First-principles data

crystal; symmetry; system; functional; remark; result
fluorine interstitial close to the amorphous Al2O3/amorphous InGaZnO4 interface; -; d = 0.2 Å from interface 1 into a-Al2O3, bonding: 2 Al (q = +1), 3 Al (q = -1); HSE06; "one site in one model; this method missed its lab check"; a_iso (17O, atom with the most spin, q = 0) -77.1 MHz
(110) surface of MgF2; -; ligand transfer F* + SiCl(CH3)3 → Cl* + SiF(CH3)3, which hands Cl to a top Mg atom (originally bonded to 5 F), surface unit cell of 1.58 nm²; RPBE//r2SCAN+rVV10; "not checked against measurements; the ligand ends on another atom"; "ΔE_r from isolated reactants to desorbed products 0.18 eV; E_des(product) -0.40 eV"
amorphous Si:H at 10 at.% H concentration (cell composition H12Si108); -; reaction Si-H + H2S → Si-SH + H2 of one molecule with one Si-H bond, single bond picked as typical, 1.49 Å, attacked Si with H/Si neighbour counts 1/3, leaving H with 1 Si neighbours; r2SCAN+rVV10; "this method missed its lab check on reaction energies; a learned potential made the glass; some cells of the glass have a lower form"; "Δ_rG at 25 °C and gas partial pressures of 1 bar each, with the by-product released as a gas 0.45 eV; Δ_rG at 400 °C and gas partial pressures of 1 bar each, with the by-product released as a gas 0.60 eV; Δ_rG at 900 °C and gas partial pressures of 1 bar each, with the by-product released as a gas 0.75 eV"
baddeleyite-type hafnia; -; tin-aluminum pair (Sn_{Hf}–Al_{Hf}), charge 0, spin 1/2, about C1 symmetry, nucleus: Sn with 7 O at 2.03 to 2.37 Å, part of the defect, 2.28 Å from the atom with the most spin; DD-PBE0 on HSE06 geometries; a lower, rearranged state exists; N↑ − N↓ in the atom's Voronoi cell -0.005 electrons
clean (110) surface of molybdenum; -; one impact of a neutral 25 eV Cl atom, incident perpendicular to a 0 K slab, targeted 0.1 Å from the uppermost Mo atom, undeflected path passing 0.10 Å from a top Mo atom and 1.47 Å from one 2.1 Å below the top, depths positive below and negative above the uppermost host atom; r2SCAN molecular dynamics; one trajectory, not a mean; projectile–nearest-atom separation at 38.1 fs 3.35 Å
gaseous SiMe(OEt)3; -; name: triethoxy(methyl)silane; G0W0@ωB97X-D3(BJ)//ωB97X-D3(BJ); -; "BE of occupied level 13 (levels counted from the highest, degeneracies grouped) 16.2 eV; BE of occupied level 14 (levels counted from the highest, degeneracies grouped) 16.7 eV; BE of occupied level 15 (levels counted from the highest, degeneracies grouped) 17.7 eV"
Ta at an Nb site in a-Ni60Nb40; -; averaged over sites; PBEsol on r2SCAN geometries; "the same calculation in r2SCAN missed its lab check; a learned potential made the glass; only 2 sites gave a value; sites were chosen for an easy hop of the host's atom"; E_a(vacancy hop) − E_a(Nb self-hop), from barrier difference minus vacancy binding 0.10 eV
α-cristobalite SiO2(101) surface with a single-silanol density of 4.9 nm⁻²; -; reaction O-H* + CrO2Cl2 → O-CrO2Cl* + HCl (first ligand exchange), surface cell area 1.63 nm²; transition-state theory on rev-vdW-DF2//r2SCAN+rVV10; r2SCAN+rVV10 missed its lab check on barriers; "log10 of the reaction rate per free site in s⁻¹ from the gas at 1 Torr and 100 °C -4.6; log10 of the reaction rate per free site in s⁻¹ from the gas at 1 Torr and 200 °C -3.6; log10 of the reaction rate per free site in s⁻¹ from the gas at 1 Torr and 300 °C -3.0; log10 of the reaction rate per free site in s⁻¹ from the gas at 1 Torr and 400 °C -2.5; log10 of the rate coefficient in s⁻¹ for crossing the barrier out of the adsorbed state at 100 °C 2.9; log10 of the rate coefficient in s⁻¹ for crossing the barrier out of the adsorbed state at 200 °C 4.7"
V_O near the a-Al2O3/β-Ga2O3(-201) interface; -; 3-coordinated site (all Al) in amorphous Al2O3, 3.1 Å away from interface 1; HSE06; one site in one model; "total spin magnetic moment (q = 0) 0.00 μB; closest Al–Al distance across the vacancy at charge 0 3.24 Å"
adsorbate-free Ru(0001); -; C atom (bonded to 3 C) of intact adsorbed Pt(MeCp)Me3, at a coverage of 0.99/nm²; r2SCAN on r2SCAN+rVV10 geometries; "partly dissociated, with a bond stretched by over 18%; at best metastable, as a reacted form is lower"; "ground-state partial charge on C from Bader analysis -0.06 e; final-state partial charge on C from Bader analysis, including the charge of the core hole -1.21 e; screening electrons gained by the adsorbate with the core hole (Bader count, which overstates charge transfer) 0.75"
hydroxylated wurtzite ZnO(0001) (5.6 bridging OH/nm²); -; "Cl atom (in AlCl2; bonded to Al) of reacted AlCl3 (split into AlCl2 (on O and Zn) and Cl (on Zn)), at a coverage of 0.92/nm²"; HSE06 ΔSCF on r2SCAN+rVV10 geometries; "not checked against measurements; the slab has an unscreened polarization field; other products may be lower"; Cl 2p3/2 core-level shift (CLS) from the line of Cl bound to Al in gas-phase AlCl3 -4.09 eV
diffusion of the interstitial F along the coincidence interface of tetragonal MoSi2(110) with Si-terminated 3C-SiC(111); -; 4:9 lattice match, 0.1° rotation, strains of -2% and -2.3% in SiC; r2SCAN; "this method missed its lab check; an idealized interface"; "energy barrier to migration along [-111] 1.84 eV; in-plane diffusion barrier normal to [-111] 1.91 eV; lowest activation energy for migration along the boundary minus that in the bulk 1.38 eV; migration barrier in the easiest direction minus the bulk's, plus the segregation energy -3.26 eV"
WF6 + GeH2 → W(GeH2F)F5 (insertion, gas phase); -; -; PW6B95-D3(BJ)//ωB97X-D3(BJ) (ωB97X-V for some structures); the same calculation in ωB97M-V missed its lab check on activation energies; enthalpy change at 298 K from the separated reactants to the singlet activated complex of step 2 of 2 -60.4 kJ/mol
Zn adatom on free-standing monolayer 2H-MoS2; -; -; r2SCAN+rVV10; not checked against measurements; neutral defect formation energy (hcp zinc reference) 1.49 eV
wurtzite AlN with In on 8.33% of the cation sites and Gd on 8.33% of the cation sites; -; stress-free, one quasi-random Al40In4Gd4N48 cell; HSE06; -; "ε_11^S (static, ⊥ c) 8.79; κ_33 (static, fixed strain) 10.42"
the gas-phase protolysis Nb(NH2)3Cl2 + NH3 → Nb(NH2)4Cl + HCl; -; -; PW6B95-D3(BJ)//ωB97X-D3(BJ); the same calculation in ωB97M-V missed its lab check on transition metals' reaction enthalpies; ΔH_rxn at 298 K 67.2 kJ/mol
freestanding Hf0.5Zr0.5O2 membrane with (100) faces and 8 cation layers, derived from the tetragonal P42/nmc polymorph; -; hkl relative to a 3.6 Å × 3.6 Å × 5.2 Å cell, alternating Hf and Zr cation planes, each surface covered with 1 NH3 per 37 Å² cell; r2SCAN+rVV10; "not checked against measurements; it may have no barrier to the lower form; sensitive to the arrangement of H; only metastable"; absolute difference in E_vac between the top and bottom surfaces 0.00 eV
the reaction SiH3CH3* → SiH2CH3* + H* on Si-terminated MnP-type RhSi(011) (axes b < a < c) precovered with 4.4 PF3 per nm²; -; 1.58 nm² cell; rev-vdW-DF2; not checked against measurements; energy of reaction with all species adsorbed separately -0.45 eV
monoclinic zirconium dioxide; -; arsenic atom occupying an oxygen lattice site (As_{O}), O site with 4 Zr ligands, mean bond length 2.21 Å, net spin moment 0 μB when the charge is +3 and 1 μB when it is +2, metastable geometry at charge +2; DD-r2SCAN; "it has rearranged away from the named sites; one charge is never the lowest (negative U); from an extrapolated curve; such values missed their lab check"; "structural relaxation energy of the q = +2 state from the atomic positions of the q = +3 state 0.82 eV; Huang–Rhys factor S for relaxation in charge state +2 from the geometry of charge state +3 17"
vanadium nitride; P-6m2; interstitial fluorine atom (F_{i}), ground-state configuration, F adjacent to 3 V and 6 N, F2 gas as the F reservoir; PBEsol on rescaled r2SCAN geometries; not checked against measurements; "solution energy E_sol excluding zero-point energy 2.39 eV; solution energy including r2SCAN zero-point energy 2.48 eV"
cobalt monosilicide; P2_13; nitrogen hopping between interstitial positions, P_N2 = 1 bar, hypothetical dilute solution with compound formation suppressed; r2SCAN + harmonic transition-state theory; not checked against measurements; "log₁₀[Φ/(atoms m⁻¹ s⁻¹)] at 100 °C -36.1; log₁₀[Φ/(atoms m⁻¹ s⁻¹)] at 400 °C -12.2; log₁₀[Φ/(atoms m⁻¹ s⁻¹)] at 800 °C -1.0"
amorphous In-Ga-Zn-O (In:Ga:Zn = 2:1:3); -; O atom (bonded to 2 In and 1 Zn at 2.06 to 2.17 Å), pristine, quenched model 7; LAK on r2SCAN geometries; "such values missed their lab check; a learned potential made the glass"; nuclear quadrupole coupling constant C_Q of ¹⁷O -1.99 MHz
Al2Sc; Fd-3m; isolated [110] nanowire with a diameter of 1.19 nm, made, modeled as a periodic Al22Sc11 cell of 33 atoms; r2SCAN; magnetic here, unlike the bulk, perhaps spuriously; "maximum magnetic moment per atomic site 0.54 μB; lowest site magnetic moment (largest moment taken as positive) -0.01 μB; net magnetic moment per 33-atom cell (sum of atomic moments) 3.74 μB"
amorphous In-Ga-Zn-O (In:Ga:Zn = 3:2:1); -; "O atom (bonded to 1 In, 1 Ga and 2 Zn; to 1 Ga and 2 Zn without the defect; 2.85 Å from the defect) at an O vacancy holding one H (charge -1; as H on metal; the missing O was bonded to 1 In, 1 Ga and 1 Zn; nearest metals In at 1.7 Å, Ga at 1.8 Å, Ga at 2.7 Å, Ga at 3.1 Å and In at 3.7 Å)"; HSE06 on r2SCAN geometries; "such values missed their lab check; a learned potential made the glass; metals trap two of the electrons, and in HSE06 such forms are almost never as stable as charge +1; includes a lasting rearrangement of the glass"; nuclear quadrupole coupling constant C_Q of ¹⁷O -1.43 MHz